Calculated properties

triclinic ordered Ta0.25Nb0.75NO [P1, no. 1] by hybrid DFT (HSE06) → calculated band gap 2.82 eV
cubic HfTaNbCu intermetallic [F-43m, no. 216], on the lattice of HfTaNbIr by DFT (r2SCAN) → resistivity ρ at 300 K 26.5 uOhm cm
MgP2O6 [C2/m] by DFT (r2SCAN) → ΔE_f -2.34 eV per atom
orthorhombic MoPt3 intermetallic [Pmmn, no. 59], +1.6% biaxial strain in the (100) plane, other dimensions held by MEAM (force field) (remark: without LO-TO splitting) → highest optical phonon frequency at Γ 211 cm-1